r2SCAN+rVV10 predicts that the band of the N-C stretch of CH2 bonded to C and N (mixed with the C-C stretch of CH3 bonded to C; rock of CH3 bonded to C; the lower in wavenumber of 2 such; one mode per cell) at the reacting site after the step N-H* + Hf(NEtMe)4 → N-Hf(NEtMe)3* + HNEtMe on β-Si3N4(0001) with NH2 and NH coverages of 6.0 and 6.0 nm⁻² (1.5 nm² cell) (remark: the product may have lower forms) has a mean length of the stretching bonds of 1.452 Å, a Cartesian force constant between the bond's two atoms (along the bond) of 18.6 eV/Å² and a share of the named motion in the band of 24 %. r2SCAN+rVV10 gives the band of the N-H stretch of NH bonded to Mo and N (mixed with the symmetric N-H stretch of weakly hydrogen-bonded NH2 bonded to N; one mode per cell) at the reacting site after the step O-MoCl4* + N2H4 → O-MoCl3(NHNH2)* + HCl (earlier: MoCl5 binds at O-H and loses Cl as HCl) on OH-terminated α-cristobalite SiO2(101) with 4.9 single Si-OH groups per nm² (1.6 nm² cell) (remark: the product may have lower forms) a mean length of the stretching bonds of 1.020 Å, a Cartesian force constant between the bond's two atoms (along the bond) of 39.3 eV/Å² and a share of the named motion in the band of 77 %. r2SCAN+rVV10 predicts that the band of the antisymmetric Ge-H stretch of GeH3 bonded to Ge (2 modes per cell) at the reacting site after the step Ge2H6(g) → Ge2H5* + H* (at the two atoms of one dimer (bare Ge and bare Ge)) on otherwise H-terminated Si(001)-2×1 (2.4 nm² cell) (remark: the product may have lower forms) has a mean length of the stretching bonds of 1.528 Å and a Cartesian force constant between the bond's two atoms (along the bond) of 15.8 eV/Å². r2SCAN+rVV10 gives the band of the O-H stretch of hydrogen-bonded OH bonded to two Zn (one mode per cell) at the reacting site after the step O-H* + O-WF5* → (O)2WF4* + HF (earlier: WF6 binds at O-H and loses F as HF) on amorphous InGaZnO4 surface model (OH coverage = 6.9 nm⁻²) (1.2 nm² cell) (remark: one small patch, and a learned potential made the glass; the product may have lower forms) a mean length of the stretching bonds of 0.971 Å, a Cartesian force constant between the bond's two atoms (along the bond) of 45.1 eV/Å² and a hydrogen-bond length from H to F of 1.76 Å. r2SCAN+rVV10 predicts that the band of the antisymmetric C-H stretch of CH3 bonded to Ga and Mo (one mode per cell) at the reacting site after the step GaMe3 → GaMe2* + Me* on bare Mo(110) (1.1 nm² cell) (remark: the product may have lower forms) has a mean length of the stretching bonds of 1.093 Å and a Cartesian force constant between the bond's two atoms (along the bond) of 30.4 eV/Å². PBEsol gives the band of the antisymmetric Mo-O stretch of O bonded to two Al and Mo (mixed with the skeletal bend at Al bonded to six O; one mode per cell) at the reacting site before the step O-H* + (O)2MoF4* → (O)3MoF3* + HF (earlier: MoF6 binds at O-H and loses F as HF, then the grafted group loses F as HF to another O-H) on hydroxylated α-Al2O3(0001), with 15.3 bridging OH per nm² (1.4 nm² cell) a mean length of the stretching bonds of 1.849 Å. PBEsol gives the band of the antisymmetric C-H stretch of CH3 bonded to Ru and Si (2 modes per cell) at the reacting site after the step SiHMe3 → SiMe3* + H* on bare Ru(0001) (1.0 nm² cell) (remark: the product may have lower forms) a mean length of the stretching bonds of 1.102 Å. PBEsol predicts that the band of the antisymmetric C-H stretch of CH3 bonded to N (4 modes per cell) at the reacting site after the step SiMe3(NMe2) → SiMe3* + NMe2* on bare Ag(111) (1.2 nm² cell) (remark: the product may have lower forms) has a mean length of the stretching bonds of 1.112 Å.